DFT results

Al$_2$O$_3$/Al$_{0.25}$Ga$_{0.75}$N(0001) interface, added O atom (bonded to 1 Al at 1.81 Å and 2 Ga at 1.93 to 1.94 Å; 1.2 Å into the Al0.25Ga0.75N from the interface at the N face (000-1) of Al0.25Ga0.75N) at an N dangling bond (backed by two Ga and one Al) with O in place of the N (charge 0; 1.2 Å into the Al0.25Ga0.75N from the interface at the N face (000-1) of Al0.25Ga0.75N) in a stack by HSE06 ΔSCF (remark: atoms' shifts narrowly missed their lab check; one small model of the interface; the glass has partly ordered; includes this model's interface dipole) → core-level O 1s binding-energy shift (relative to the mean line inside the amorphous Al2O3 without the defect) 0.11 eV
amorphous In-Zn oxide (In:Zn = 1:2), random atom, defect-free by LAK ΔSCF on r2SCAN geometries (remark: not checked against measurements; a learned potential made the glass) → core-level O 1s binding-energy shift (relative to its element's mean in the defect-free film, mean over the 6 sites where it's bonded to 3 In and 1 Zn) 0.01 eV, core-level O 1s binding-energy shift (relative to its element's mean in the defect-free film, mean over the 19 sites where it's bonded to 1 In and 3 Zn) 0.06 eV, core-level O 1s binding-energy shift (relative to its element's mean in the defect-free film, mean over the 3 sites where it's bonded to 4 Zn) 0.33 eV, core-level Zn 2p binding-energy shift (relative to its element's mean in the defect-free film, mean over 14 sites) 0.11 eV, core-level Zn 2p binding-energy shift (relative to its element's mean in the defect-free film, lowest of 14 sites) -0.17 eV, core-level Zn 2p binding-energy shift (relative to its element's mean in the defect-free film, highest of 14 sites) 0.64 eV
sapphire (aluminum(III) oxide), nearest-neighbor La$_{Al}$–C$_{Al}$ pair, charge -1, atom: O with 1 C at 1.38 Å, 2 Al at 1.95 Å and 1 La at 2.20 Å, 1.4 Å from the defect by HSE06 ΔSCF on r2SCAN geometries (remark: such values missed their lab check) → core-level O 1s binding-energy shift (relative to the perfect crystal) 0.82 eV
Al2O3 on GaN(0001), O atom (bonded to 3 Al at 1.73 to 1.86 Å; 2.4 Å from the defect's centre; 3.4 Å into the amorphous Al2O3 from the interface at the N face (000-1) of GaN) at interstitial H (charge -1; 5.2 Å into the amorphous Al2O3 from the interface at the Ga face (0001) of GaN) in a stack by HSE06 ΔSCF (remark: atoms' shifts narrowly missed their lab check; one small model of the interface; the glass has partly ordered; atoms move off their sites) → core-level O 1s binding-energy shift (relative to the mean line inside the amorphous Al2O3 without the defect) -1.85 eV
SiO$_2$ on (001) silicon, O atom (bonded to 2 Si at 1.59 to 1.63 Å with an angle of 143°; 3.9 Å from the defect's centre; 0.2 Å into the Si from the interface) at C on Si's site with added H (charge -1; 3.8 Å into the Si from the interface) in a stack by HSE06 ΔSCF (remark: atoms' shifts narrowly missed their lab check; one small model of the interface) → core-level O 1s binding-energy shift (relative to the same atom without the defect) -0.66 eV
TiN(111)/o-Hf$_{0.5}$Zr$_{0.5}$O$_2$/TiN(111) capacitor, O atom (bonded to 1 Zr at 2.02 Å and 3 Ti at 2.09 to 2.11 Å; 3.0 Å from the defect's centre; 1.1 Å outside the electrode's outer plane that the polarization points towards) at interstitial N (1.4 Å outside the electrode's outer plane that the polarization points towards) in a stack by r2SCAN ΔSCF (remark: atoms' shifts narrowly missed their lab check; one small model of the interface; the stack's own moments are left out) → core-level O 1s binding-energy shift (relative to the same atom without the defect) -0.09 eV
Al$_2$O$_3$ on (001) silicon, O atom (bonded to 2 Al at 1.72 to 1.76 Å with an angle of 139°; 3.2 Å from the defect's centre; 1.9 Å into the amorphous Al2O3 from the interface) at a Si dangling bond (backed by three Si) with P in place of the Si (charge 0; 0.7 Å into the Si from the interface) in a stack by HSE06 ΔSCF (remark: atoms' shifts narrowly missed their lab check; one small model of the interface) → core-level O 1s binding-energy shift (relative to the mean line inside the amorphous Al2O3 without the defect) -2.23 eV
all-amorphous HfO$_2$-on-InGa$_3$Zn$_2$O$_8$ stack, O atom (bonded to 1 H at 0.97 Å and 2 Ga at 1.91 to 1.98 Å; bonded to the added H; 3.5 Å into the amorphous InGa3Zn2O8 from the interface) at an O vacancy with added 2 H (charge +2; 5.9 Å into the amorphous InGa3Zn2O8 from the interface) in a stack by HSE06 ΔSCF (remark: atoms' shifts narrowly missed their lab check; one small model of the interface; includes a wider rearrangement of the stack; atoms move off their sites; the passivant doesn't stay bonded at the defect) → core-level O 1s binding-energy shift (relative to the same atom without the defect) 2.26 eV
Si$_4$O$_5$N$_2$ on (001) silicon, O atom (bonded to 2 Si at 1.61 to 1.62 Å with an angle of 163°; 2.7 Å from the defect's centre; 0.6 Å into the amorphous Si4O5N2 from the interface) at a regular Si-Si bond with added O (charge 0; 0.9 Å into the Si from the interface) in a stack by HSE06 ΔSCF (remark: atoms' shifts narrowly missed their lab check; one small model of the interface) → core-level O 1s binding-energy shift (relative to the mean line inside the amorphous Si4O5N2 without the defect) -0.74 eV
a-SiO$_2$-coated a-InGaZnO$_4$ (model structure 2), O atom (bonded to 2 Ga at 1.88 to 1.89 Å, 1 Zn at 2.04 Å and 1 In at 2.21 Å; 2.6 Å from the defect's centre; 2.2 Å into the amorphous InGaZnO4 from the interface) at an O vacancy with added F (charge +1; 4.0 Å into the amorphous InGaZnO4 from the interface) in a stack by PBEsol ΔSCF on HSE06 geometries (remark: atoms' shifts narrowly missed their lab check; one small model of the interface; includes a wider rearrangement of the stack; atoms move off their sites) → core-level O 1s binding-energy shift (relative to the same atom without the defect) 0.97 eV, initial-state part of the O 1s shift (relative to the same atom without the defect) 0.94 eV, final-state (screening) part of the O 1s shift (relative to the same atom without the defect) 0.03 eV
amorphous ternary oxide containing gallium and zinc in a mole ratio of 1 to 1, O atom (of a hydroxyl; neighbours Ga at 2.05 Å (which has 3 O), Zn at 2.08 Å (4 O), Ga at 2.15 Å (5 O); H at 0.967 Å; 0.97 Å from the defect) at interstitial H (charge -1; as a hydroxyl; nearest metals Ga at 2.5 Å, Ga at 2.6 Å, Zn at 2.6 Å, Zn at 2.9 Å and Zn at 3.4 Å) by LAK ΔSCF on r2SCAN geometries (remark: a learned potential made the glass; metals trap two of the electrons; includes a lasting rearrangement of the glass; without the cell's charged background, about 0.2 eV higher per unit of positive charge) → core-level O 1s binding-energy shift (relative to its element's mean in the defect-free film) 1.35 eV
amorphous ternary oxide containing indium and zinc in a mole ratio of 1 to 1, O atom (neighbours Zn at 1.91 Å (which has 4 O), Zn at 1.91 Å (4 O), In at 2.11 Å (5 O); 3.05 Å from the defect) at interstitial H (charge -1; as H on metal; nearest metals Zn at 1.6 Å, Zn at 1.7 Å, In at 3.3 Å, Zn at 3.5 Å and In at 3.6 Å) by r2SCAN ΔSCF (remark: not checked against measurements; a learned potential made the glass; usually not the lowest form at this charge; without the cell's charged background, about 0.2 eV higher per unit of positive charge) → core-level O 1s binding-energy shift (relative to its element's mean in the defect-free film) -0.31 eV
all-amorphous Al$_2$O$_3$-on-In$_3$GaZn$_2$O$_8$ stack, O atom (bonded to 3 Al at 1.79 to 1.92 Å; 2.7 Å from the defect's centre; 5.4 Å into the amorphous Al2O3 from the other interface) at an O vacancy with added F (charge +1; 5.1 Å into the amorphous Al2O3 from the interface) in a stack by PBEsol ΔSCF on HSE06 geometries (remark: atoms' shifts narrowly missed their lab check; one small model of the interface) → core-level O 1s binding-energy shift (relative to the mean line inside the amorphous Al2O3 without the defect) 0.79 eV, initial-state part of the O 1s shift (relative to the mean line inside the amorphous Al2O3 without the defect) 0.83 eV, final-state (screening) part of the O 1s shift (relative to the mean line inside the amorphous Al2O3 without the defect) -0.04 eV
amorphous In-Ga-Zn-O (In:Ga:Zn = 1:4:1), O atom (of a hydroxyl; neighbours Zn at 2.09 Å (which has 4 O), In at 2.13 Å (5 O), Zn at 2.22 Å (5 O); H at 1.041 Å; 1.04 Å from the defect) at interstitial H (charge -1; as a hydroxyl; nearest metals Zn at 2.4 Å, Ga at 2.5 Å, In at 2.6 Å, Zn at 2.7 Å and Zn at 2.7 Å) by r2SCAN ΔSCF (remark: a learned potential made the glass; it may ionize in a larger cell; metals trap two of the electrons, and in HSE06 such forms are almost never as stable as charge +1; without the cell's charged background, about 0.2 eV higher per unit of positive charge) → core-level O 1s binding-energy shift (relative to its element's mean in the defect-free film) -0.26 eV
amorphous In-Ga-Zn-O (In:Ga:Zn = 3:1:1), O atom (neighbours Zn at 2.06 Å (which has 4 O), In at 2.14 Å (6 O), In at 2.20 Å (5 O), In at 2.22 Å (5 O); 2.68 Å from the defect) at an O vacancy (charge +2; the missing O was bonded to 2 In and 2 Zn; nearest metals Zn at 2.2 Å, In at 2.5 Å, Zn at 2.6 Å, In at 2.7 Å and Zn at 3.6 Å) by r2SCAN ΔSCF (remark: not checked against measurements; a learned potential made the glass; without the cell's charged background, about 0.2 eV higher per unit of positive charge) → core-level O 1s binding-energy shift (relative to its element's mean in the defect-free film) 0.52 eV
amorphous ternary oxide containing gallium and zinc in a mole ratio of 5 to 1, O atom (neighbours Ga at 1.91 Å (which has 5 O), Zn at 1.92 Å (5 O), Ga at 2.07 Å (5 O), Zn at 2.13 Å (5 O); 3.68 Å from the defect) at an O vacancy (charge 0; the missing O was bonded to 3 Ga; nearest metals Ga at 1.6 Å, Ga at 1.7 Å, Ga at 2.1 Å, Zn at 2.8 Å and Ga at 3.0 Å) by HSE06 ΔSCF on r2SCAN geometries (remark: not checked against measurements; a learned potential made the glass) → core-level O 1s binding-energy shift (relative to its element's mean in the defect-free film) -1.21 eV
m-HfO$_2$(001)/a-SiO$_2$ heterostructure, O atom (bonded to 2 Hf at 1.89 to 2.01 Å with an angle of 116°; 2.7 Å from the defect's centre; 0.3 Å into the monoclinic HfO2 from the interface) at interstitial H (charge -1; 0.4 Å into the monoclinic HfO2 from the interface) in a stack by PBEsol ΔSCF on HSE06 geometries (remark: atoms' shifts narrowly missed their lab check; one small model of the interface) → core-level O 1s binding-energy shift (relative to the mean line inside the monoclinic HfO2 without the defect) -1.13 eV, initial-state part of the O 1s shift (relative to the mean line inside the monoclinic HfO2 without the defect) -1.18 eV, final-state (screening) part of the O 1s shift (relative to the mean line inside the monoclinic HfO2 without the defect) 0.05 eV
HfO$_2$($\bar{1}$11) (monoclinic, hydroxylated, 2.3 terminal OH nm⁻² + 2.3 bridging OH nm⁻²), O atom (bonded to C, and to Hf of the surface) of intact adsorbed COS, coverage 0.76 per nm² by r2SCAN ΔSCF on r2SCAN+rVV10 geometries (remark: not checked against measurements; at best metastable, as a reacted form is lower) → core-level O 1s binding-energy shift (relative to O bonded to C in gaseous COS) -3.43 eV, initial-state part of the O 1s shift (relative to O bonded to C in gaseous COS) -1.56 eV, final-state (screening) part of the O 1s shift (relative to O bonded to C in gaseous COS) -1.87 eV
hydroxylated α-cristobalite SiO$_2$(101) (single silanols, 4.9 OH/nm²), O atom (in C3H9O4Si; bonded to O and Si; accepting an H bond from O) of the adsorbed product of the step O-SiHMe(OEt)* + O3 → O-SiMe(OEt)(OOOH)* (earlier: SiHMe(OEt)2 binds at O-H and loses OEt as EtOH), coverage 0.61 per nm² by PBEsol ΔSCF on r2SCAN+rVV10 geometries (remark: not checked against measurements; the product may have lower forms; less sure, as electrons probably drifted into a level that the hole pulls down) → core-level O 1s binding-energy shift (relative to O bonded to O in gaseous O3) -3.01 eV
bare β-Si3N4(10-10), O atom (bonded to 2 H, and to Si of the surface) of intact adsorbed H2O, coverage 0.76 per nm² by r2SCAN ΔSCF on r2SCAN+rVV10 geometries (remark: not checked against measurements; less sure, as electrons probably drifted into a level that the hole pulls down) → core-level O 1s binding-energy shift (relative to O bonded to 2 H in gaseous H2O) 3.14 eV, final-state (screening) part of the O 1s shift (relative to O bonded to 2 H in gaseous H2O) -1.96 eV
(0001) face of hexagonal-phase La$_2$O$_3$ after hydroxylation, with OH at an areal density of 10.0 nm⁻², surface O atom (bonded to 2 H and La; donating an H bond to O; 0.1 Å above the adsorbate-free surface's top heavy atom) beside intact adsorbed acetylacetone (enol), coverage 0.83 per nm² by PBEsol ΔSCF on r2SCAN+rVV10 geometries (remark: its lab check passed, but had no case like this; one of several forms of this termination; the surface is metastable, as it has a lower form; the substrate's O line converged slowly; at best metastable, as a reacted form is lower; a bond of the surface opens; a little less sure, as it converged slowly) → core-level O 1s binding-energy shift (relative to the substrate's own line) 4.49 eV
rutile (titanium(IV) oxide), nearest-neighbor V$_{O}$–Ga$_{Ti}$ pair, charge +1, atom: O with 1 Ga at 1.89 Å and 2 Ti at 1.90 to 2.05 Å, 1.9 Å from the defect by PBEsol ΔSCF on r2SCAN geometries (remark: such values missed their lab check) → core-level O 1s binding-energy shift (relative to the perfect crystal) 0.28 eV
amorphous In-Ga-Zn-O (In:Ga:Zn = 2:1:3), O atom (neighbours Ga at 1.89 Å (which has 5 O), Zn at 2.07 Å (4 O), In at 2.13 Å (5 O); 2.5 Å from the defect) at interstitial H (charge -1; as H on metal; nearest metals In at 1.8 Å, Ga at 1.9 Å, Zn at 2.5 Å, Zn at 3.2 Å and In at 3.3 Å) by r2SCAN ΔSCF (remark: not checked against measurements; a learned potential made the glass; usually not the lowest form at this charge; includes a lasting rearrangement of the glass; without the cell's charged background, about 0.2 eV higher per unit of positive charge) → core-level O 1s binding-energy shift (relative to its element's mean in the defect-free film) -0.82 eV
amorphous ternary oxide containing indium and zinc in a mole ratio of 2 to 1, O atom (of a hydroxyl; neighbours Zn at 2.13 Å (which has 5 O), In at 2.17 Å (6 O), In at 2.27 Å (6 O); H at 0.978 Å; 0.98 Å from the defect) at interstitial H (charge +1; as a hydroxyl; nearest metals Zn at 2.4 Å, In at 2.5 Å, Zn at 2.5 Å, In at 2.9 Å and Zn at 3.1 Å) by LAK ΔSCF on r2SCAN geometries (remark: a learned potential made the glass; without the cell's charged background, about 0.2 eV higher per unit of positive charge) → core-level O 1s binding-energy shift (relative to its element's mean in the defect-free film) 1.41 eV